DFT results

1. orthorhombic PbRh2Y2Si (space group No. 74): DFT (r2SCAN) formation enthalpy -0.82 eV/atom
2. Nb4Co3Ir (space group I4/mmm), -3% uniaxial strain along [110]: DFT (r2SCAN) minimum optical phonon frequency ω_min at the Γ point (imaginary modes negative) 50.32 cm⁻¹
3. monoclinic Lu2C3N6 (space group No. 12): DFT-LDA (remark: doubtful) hole effective mass m_h* harmonically averaged over directions 1.269 m₀
4. monoclinic Zn4CdSe4Te (space group No. 8): DFT (r2SCAN) density ρ 5.433 g cm⁻³, average nearest-neighbor distance 2.488 angstrom, unit-cell parameter a 13.73 angstrom, b 4.130 angstrom, unit-cell parameter c 10.14 angstrom, conventional-cell β 119.7 °
5. tetragonal AlHg3La (space group No. 107): hybrid DFT (HSE06) C33 106.7 GPa, C44 36.69 GPa, ν_H 0.293, longitudinal acoustic velocity (polycrystalline average) 3.288 km s⁻¹, aggregate shear-wave velocity V_S 1.779 km s⁻¹, Θ_D (elastic) 204.4 K
6. TiNbRu3Ga (space group Amm2), +3% uniaxial strain along [001]: PET-OMat-S (machine-learned potential) V/N 15.1 A^3/atom
7. monoclinic TiMo2Se6 (space group No. 12): hybrid DFT (HSE06) theoretical bandgap energy 0.00 eV
8. orthorhombic NiLa2Sb (space group No. 38): DFT (r2SCAN) (remark: without LO-TO splitting) highest optical phonon frequency at Γ 157 cm⁻¹